DFT results

## hydroxylated monoclinic HfO2(-111), with 2.3 terminal OH and 2.3 bridging OH per nm², surface O atom (bonded to 3 Hf, and to W of the adsorbate; 1.0 Å below the adsorbate-free surface's top heavy atom) beside intact adsorbed W(NtBu)2(NMe2)2, coverage 0.57 per nm²
r²SCAN on r²SCAN+rVV10 geometries results
remark: at best metastable, as a reacted form is lower
Bader charge of O (ground state): -1.36 e
Bader charge of O (with the core hole, counting its charge): -0.84 e